DFT results

When Fd-3m MgAl2O4 (100) covered by Fm-3m YSe (100) is calculated with r2SCAN+rVV10 with HSE06 band edges (remark: this method failed a lab check: a barrier's change between two metals on one substrate), the barrier height ΦBn is 2.50 eV and the barrier height ΦBp is 4.77 eV.
We ran r2SCAN+rVV10 with HSE06 band edges on Pm-3m RbAu (110) covered by P6_3/mmc Lu (10-10) (remark: this method failed a lab check: a barrier's change between two metals on one substrate) and found that its barrier height ΦBn is -0.229 eV and its barrier height ΦBp is 0.410 eV.
We ran r2SCAN+rVV10 with HSE06 band edges on Fm-3m RbCl (100) covered by Fm-3m Ag (100) (remark: this method failed a lab check: a barrier's change between two metals on one substrate) and found that its barrier height ΦBn is 2.43 eV and its barrier height ΦBp is 3.87 eV.
When P63/mmc Nd(0001) on Fddd RuGa2(010) is calculated with r2SCAN+rVV10 with HSE06 band edges (remark: this method failed a lab check: a barrier's change between two metals on one substrate; 4f levels left out), the barrier height ΦBn is 0.782 eV and the barrier height ΦBp is -0.192 eV.
When Fd-3m Ge (111) covered by Pnma IrGe (101) is calculated with r2SCAN+rVV10 with HSE06 band edges (remark: this method failed a lab check: a barrier's change between two metals on one substrate), the barrier height ΦBn is 0.767 eV and the barrier height ΦBp is -0.0960 eV.
When monolayer WSSe (S side down) on TiS2 is calculated with r2SCAN+rVV10 with HSE06 band edges (remark: this method failed a lab check: a barrier's change between two contacts, against spectra), the barrier height ΦBn is 1.71 eV and the barrier height ΦBp is 0.219 eV.
We ran r2SCAN+rVV10 with HSE06 band edges on F-43m CuI (110) covered by Pm-3m LaZn (110) (remark: this method failed a lab check: a barrier's change between two metals on one substrate) and found that its barrier height ΦBn is 1.04 eV and its barrier height ΦBp is 1.52 eV.
We ran r2SCAN with HSE06 band edges on ZrGe2 in contact with InGaAs2 (001) (remark: this method failed a lab check: a barrier's change between two contacts on one III–V crystal; this method failed a lab check: a barrier's change between two nitrides or other such compounds on Si or Ge) and found that its barrier height ΦBn is -0.114 eV and its barrier height ΦBp is 0.632 eV.